Simulation summary

* BaCa3Pd [Cm]: r2SCAN meta-GGA Ba 5p orbital occupancy per atom 6.0, occupied Ba 5p band centre relative to EF -14.59 eV, Pd 4d orbital occupancy per atom 9.7, occupied Pd 4d band centre relative to EF -3.16 eV
* BaIn6Bi2 [P4/mmm]: r2SCAN+rVV10 Bi 6s orbital occupancy per atom 1.8, occupied Bi 6s band centre relative to EF -10.90 eV, Bi 6p orbital occupancy per atom 3.7, occupied Bi 6p band centre relative to EF -2.52 eV
* La3Cu2Au4 [C2/m]: r2SCAN meta-GGA La 5d orbital occupancy per atom 2.2, occupied La 5d band centre relative to EF -2.62 eV, La 4f orbital occupancy per atom 0.2, occupied La 4f band centre relative to EF -2.26 eV, Cu 3d orbital occupancy per atom 9.7, occupied Cu 3d band centre relative to EF -2.74 eV
* SrBi2TiO6 [R3]: r2SCAN meta-GGA O 2p orbital occupancy per atom 5.0, occupied O 2p band centre relative to the VBM -2.46 eV
* C2H6N2O [P212121]: r2SCAN+rVV10 N 2p orbital occupancy per atom 3.8, occupied N 2p band centre relative to the VBM -4.83 eV
* CrMn2ZnN [P4/mmm]: r2SCAN meta-GGA N 2p orbital occupancy per atom 4.3, occupied N 2p band centre relative to EF -6.25 eV
* Ca4PtCu3 [Pmm2]: r2SCAN meta-GGA Pt 5d orbital occupancy per atom 9.5, occupied Pt 5d band centre relative to EF -3.10 eV, Cu 3d orbital occupancy per atom 9.9, occupied Cu 3d band centre relative to EF -2.99 eV
* ScRhAgIn [F-43m]: r2SCAN meta-GGA Sc 3d orbital occupancy per atom 1.8, occupied Sc 3d band centre relative to EF -2.29 eV, Rh 4d orbital occupancy per atom 8.5, occupied Rh 4d band centre relative to EF -2.19 eV, Ag 4d orbital occupancy per atom 9.7, occupied Ag 4d band centre relative to EF -5.63 eV
* Pt2CuZn4 [P21/c]: r2SCAN meta-GGA Pt 5d orbital occupancy per atom 9.4, occupied Pt 5d band centre relative to EF -3.50 eV, Cu 3d orbital occupancy per atom 9.8, occupied Cu 3d band centre relative to EF -3.11 eV, Zn 3d orbital occupancy per atom 10, occupied Zn 3d band centre relative to EF -7.38 eV
* C14H13NO5 [P-1]: r2SCAN+rVV10 C 2p orbital occupancy per atom 2.6, occupied C 2p band centre relative to the VBM -5.05 eV, H 1s orbital occupancy per atom 0.7, occupied H 1s band centre relative to the VBM -5.30 eV, O 2p orbital occupancy per atom 4.5, occupied O 2p band centre relative to the VBM -3.81 eV
* SrCa2PbBr8 [P2/m]: r2SCAN+rVV10 Pb 6s orbital occupancy per atom 2.0, occupied Pb 6s band centre relative to the VBM -6.28 eV, Pb 6p orbital occupancy per atom 1.3, Br 4p orbital occupancy per atom 5.7, occupied Br 4p band centre relative to the VBM -1.58 eV
* LiUO2(PO4)·4H2O [P4/n]: r2SCAN+rVV10 U 6d orbital occupancy per atom 1.7, occupied U 6d band centre relative to the VBM -3.09 eV, U 5f orbital occupancy per atom 2.6, occupied U 5f band centre relative to the VBM -1.34 eV, H 1s orbital occupancy per atom 0.4, occupied H 1s band centre relative to the VBM -6.25 eV